DFT results

Calculations on Gd7LuO12 (space group I212121) with r2SCAN meta-GGA yield a valence-band effective DOS at room temperature of 4.6e+20 per cm³, a ΔE to next VB (same spin) of 0.00 eV and an absolute energy difference between the majority- and minority-spin VBMs of 0.06 eV.